crystal	case	theory	remark	energy of the transition state relative to the gas-phase reactant [eV]
reaction N2H4* → 2 NH2* on Mo(321) precovered with 1.2 PhEt per nm²	1.67 nm² cell, PhEt: ethylbenzene	RPBE//rev-vdW-DF2	any barrier to entering the layer is left out	-0.70
(CH3)2NNH2* → N(CH3)2* + NH2* on CH2CHCHCH2/Ru(0001) (CH2CHCHCH2 precoverage = 2.0 nm⁻²)	1.02 nm² surface supercell	rev-vdW-DF2	this method missed its lab check on clean surfaces' barriers; any barrier to entering the layer is left out	-0.92